We ran PBEsol on Si: silicon with 2 C and 1 H added, and 2 Si removed, in charge state +1, structure a439a8 and found that its energy from the start is 0.38 eV.

When HfO2: the (−111) surface of monoclinic HfO2 with 1 N, 1 O and 2 H added, structure 43c9a4 is calculated with PBEsol, the energy from the start is -4.85 eV.

When GaN: GaN with 1 C, 1 O and 1 H added, and 2 Ga and 1 N removed, structure 360b00 is calculated with r²SCAN, the energy from the start is -15.81 eV.

When SiC: 4H-SiC with 1 C, 1 O and 1 P added, in charge state −1, structure 8abfba is calculated with r²SCAN, the energy from the start is -7.71 eV.

When Ru: the Ru(0001) surface with 3 N and 3 H added, and 1 Ru removed, structure 624d21 is calculated with PBEsol, the energy from the start is -0.49 eV.

We ran r²SCAN on AlN: AlN with 2 Ge added, and 2 Al and 1 N removed, in charge state +1, structure 05bc81 and found that its energy from the start is -1.32 eV.